Computed values

| Crystal | Symmetry | Case | Theory | Result |
|---|---|---|---|---|
| AuBe5-type LuCu5 | - | Fe incorporated on the Cu sublattice (16-fold site), site fraction 1/20 | PBE | electronic density of states near the Fermi level (within about 0.4 eV) 0.667 states/eV per atom; spin polarization near E_F -25.64 %; total magnetic moment per cell 2.878 μ_B; largest local magnetic moment (spin contribution) 2.829 μ_B |
| Zr6NiTe2 | P-62m | Hf incorporated on the Zr sublattice (14-fold site), doped with 8.33% hafnium | AM05 | electronic density of states near the Fermi level (within about 0.4 eV) 0.680 states/eV per atom |